DFT results

| formula | symmetry | system | method | remark | result |
|---|---|---|---|---|---|
| BeZn3Te4 | P-43m | +3% biaxial strain in the (001) plane | DFT (PBEsol) | - | energy relative to the unstrained cell 10.20 meV/atom; mean in-plane stress, positive in tension 2.020 GPa |
| FeB-type titanium monosilicide | - | under biaxial strain of -0.8% in the (100) plane | PET-MAD-S 1.6 (machine-learned potential) | - | energy relative to the unstrained cell 1.677 meV/atom; mean in-plane stress, positive in tension -2.308 GPa |
| GaAlB2N4 | Amm2 | -2.25% biaxial strain in the (001) plane, other dimensions held | DFT (PBEsol) | without LO-TO splitting | highest zone-center phonon frequency 982 cm-1 |
| Ac4Se3SCl4 | P-43m | - | DFT (PBEsol) | - | formation energy -2.28 eV/atom |
| W2Ti2GeSi7 | P4mm | - | optB86b-vdW | - | formation energy -0.32 eV/atom |
| ScAuCo4 | F-43m | - | r2SCAN-L | - | density of states within about 0.2 eV of the Fermi level 1.131 states/eV per atom; spin polarisation near the Fermi level -79.61 %; largest spin moment on one atom 1.595 μB |
| Sr2N2Cl | C2/c | under biaxial strain of -3% in the (001) plane | r2SCAN+rVV10 | - | volume 18.7 Å³/atom |
| double perovskite NaLa2TaO6 | - | [010], [100] shear strain component = +0.75% | DFT (r2SCAN) | - | lowest optical phonon at the zone centre (negative if imaginary) 62.46 cm⁻¹ |
| BeSnSb2 | I-42d | - | sX-LDA | - | theoretical band gap 0.37 eV |
| Ca2AuNi2 | Immm | - | TM | doubtful: it includes the strain energy of another functional's geometry | formation energy -0.22 eV/atom |
| KNaCa2Br6 | R3 | - | MACE-MPA-0+D3(BJ) (machine-learned potential) | - | shear modulus (Hill average) 8.48 GPa; Young's modulus (Hill average) 22.53 GPa; elastic constant C11 33.58 GPa; elastic constant C12 17.77 GPa; elastic constant C13 16.77 GPa; elastic constant C33 27.88 GPa |
| Ga4SnAs2Se | I-42m | - | DFT (PBEsol) | - | volume 24.6 Å³/atom |
| V2TiWS8 | Pmm2 | - | r2SCAN+D3(BJ) | without LO-TO splitting | highest zone-center phonon frequency 431 cm-1 |
| Sn3S2Se2Te2 | P3m1 | - | rVV10 | - | lowest optical phonon at the zone centre (negative if imaginary) 18.13 cm⁻¹ |
| BeZnTe2 | Cm | - | DFT (PBEsol) | - | hole mass (harmonic mean over directions) 0.274 m_e; shear modulus (Hill average) 31.11 GPa; Young's modulus (Hill average) 78.53 GPa; highest zone-centre vibration of the computed cell 470.2 cm⁻¹; Poisson's ratio (Hill average) 0.262; longitudinal speed of sound in a polycrystal 4.184 km/s |
| W4Mo | Fmmm | +1.6% axial strain in the [010] direction | DFT (PBEsol) | without LO-TO splitting | highest zone-center phonon frequency 240 cm-1 |
| BeCu2Br4 | I-42m | - | GFN1-xTB (tight binding) | - | mean electron effective mass 0.30 m_e |
| β-cristobalite silica | I-42d | under biaxial strain of +1.6% in the (001) plane | DFT (PBEsol) | - | energy relative to the unstrained cell 0.817 meV/atom; mean in-plane stress, positive in tension 0.634 GPa |
| Sn2Ge9Si | P3m1 | - | DFT (PBEsol) | - | lattice constant a 4.110 Å; lattice constant c 20.09 Å; density 5.194 g/cm³; mean distance to the nearest neighbour 2.471 Å |
| Zr2Ir3Cd2 | R-3m | +2.4% axial strain in the [1-100] direction | hybrid DFT (HSE06) | - | density of states within about 0.2 eV of the Fermi level 0.407 states/eV per atom; energy relative to the unstrained cell 5.396 meV/atom; uniaxial stress, positive in tension 3.638 GPa |
| Ta2Pt2In | I4/mmm | - | PET-OMAD-S (machine-learned potential) | - | elastic constant C44 29.13 GPa; Poisson's ratio (Hill average) 0.411; longitudinal speed of sound in a polycrystal 3.502 km/s; transverse speed of sound in a polycrystal 1.359 km/s; elastic Debye temperature 176.6 K |
| V3Cr5 | P4/mmm | - | PET-OMat-S (machine-learned potential) | without LO-TO splitting | highest zone-center phonon frequency 334 cm-1 |
| TaNi | P4/mmm | on the lattice of TaPt | DFT (r2SCAN) | without LO-TO splitting | highest zone-center phonon frequency 145 cm-1 |
| Cu2InGaO4 | C2/m | - | evGW0@r2SCAN | - | theoretical band gap 1.92 eV |